Calculations on PbSi9 (I-4) (+1.8% shear strain between [110] and [001]) with WC (remark: doubtful) yield an electron band mass of 0.26 mₑ.
With rev-vdW-DF2, we obtain for HfPtS4 (P2/m) an electron band mass of 0.42 mₑ.
Calculations on Sr$_{2}$HfTiO$_{6}$ (Amm2) (biaxially strained by -2.4% in the (010) plane) with PBEsol yield an electron band mass of 1.34 mₑ.
Calculations on Ba$_{2}$ZnBiSb (Ima2) with LDA (remark: doubtful: the gap is so narrow that the bands may be inverted) yield an electron band mass of 0.81 mₑ.